DFT results

formula  case  theory  remark  result
gas-phase reaction Ge(Me-amd)2 + H2O → Ge(OH)(Me-amd) + HMe-amd  Me-amd: N,N'-dimethylacetamidinato  PBE0-D3(BJ)  not checked against measurements; the barrier from the reactants' complex may be much higher  enthalpy of activation, ΔH‡, at T = 298 K for a single step, with separated reactants as the zero of enthalpy 47.3 kJ mol⁻¹; activation entropy at 298 K and 1 bar for a single step, relative to separated reactants -176 J/(mol K)
the reaction Ru(cyclo[C(CHCH3)CHCHCHCHCH])(chd)* → Ru(chd)* + cyclo[C(CHCH3)CHCHCHCHCH]* on Ru(10-11)  chd: 1,3-cyclohexadiene  optB88-vdW//rev-vdW-DF2  this method puts whole depositions too far uphill  surface reaction energy ΔE, each adsorbate in its own cell -0.39 eV
Hf(OH)₃–OHf(OH)₃ in an aqueous environment  prior to attack on the bond marked by the dash  ωB97M-V/SMD//B3LYP-D4  -  Hf-O Wiberg bond order (bond to the leaving group) 0.92; net atomic charge of the hafnium centre from intrinsic atomic orbitals 1.86 e; IAO partial charge of the leaving oxygen atom -0.86 e; highest occupied orbital eigenvalue ε_H -10.870 eV; lowest unoccupied MO energy (orbital may be spatially diffuse) 0.514 eV
the gas-phase dissociative electron attachment e⁻ + TiCl2(OtBu) → TiCl2 + OtBu⁻  -  r2SCAN-D4//ωB97X-D3(BJ)  not checked against measurements  reaction threshold energy from thermochemistry at 0 K 3.03 eV